With DFT (PBEsol), we obtain for the band of the Si-O stretch of OH bonded to Si (the higher in wavenumber of 2 such; one mode per cell) at the reacting site after the step O-SiMe3* + SiH(NMe2)3 → O-SiH(NMe2)2* + SiMe3(NMe2) (earlier: SiMe3(NMe2) binds at O-H and loses NMe2 as HNMe2) on α-cristobalite SiO2(101) with 4.9 single silanols per nm² (1.6 nm² cell) (remark: not checked against measurements; the product may have lower forms) an absolute IR intensity A per cell (E-field perpendicular to the surface) of 48 km/mol.
With r2SCAN+rVV10, we obtain for the band of the symmetric Ge-Si stretch of Si bonded to two Cl and two Ge (mixed with the symmetric Si-Cl stretch of Cl bonded to Si; one mode per cell) at the reacting site after the step SiCl2(g) → SiCl2* (at the two atoms of one dimer (bare Ge and bare Ge)) on otherwise H-covered Si(001)-2×1 (2.4 nm² cell) (remark: not checked against measurements; the product may have lower forms; less sure, as it couples to atoms that were held) an absolute IR intensity A per cell (E-field perpendicular to the surface) of 2.0 km/mol.